DFT results

According to DFT-HSE06, In substituting for Ag in B11 TiAg (space group P4/nmm) (1 in 16) has a mean density of states in a window of roughly ±0.4 eV centred on EF of 0.358 states/eV per atom. According to optPBE-vdW, SrCa2ZnN (space group Pmmm, No. 47) has a mean density of states in a window of roughly ±0.4 eV centred on EF of 0.708 states/eV per atom. At the r²SCAN+rVV10 level, the point defect Ru_Fe (q = 0) (site 1 of 3) in Sr4RuFe3O12 (space group P4/mmm, No. 123) (40 atoms/cell) shows a mean density of states in a window of roughly ±0.4 eV centred on EF of 0.179 states/eV per atom, a spin polarisation in the vicinity of the Fermi level of 35.78 %, a total magnetization of the cell of 31.15 Bohr magnetons and a largest local magnetic moment (spin contribution) of 3.808 Bohr magnetons. At the SCAN+rVV10 level, a neutral Ti vacancy in TiAgAl2 (space group P4/mmm) (32-atom cell) shows a mean density of states in a window of roughly ±0.4 eV centred on EF of 0.446 states/eV per atom.